Calculated properties

r2SCAN run on Mo4W5 (I4/mmm), +3% uniaxial strain along [110] finished: mean transverse strain = -0.813 %
r2SCAN run on Cd2S2TeZn (P3m1), -1.5% uniaxial strain along [1-100] finished: mean transverse strain = 0.522 %
r2SCAN run on VNi (P4/mmm), -1% uniaxial strain along [001] finished: mean transverse strain = 0.317 %
HSE06 run on 15R-zinc(II) sulfide, -1.5% uniaxial strain along [0001] finished: mean transverse strain = 0.419 %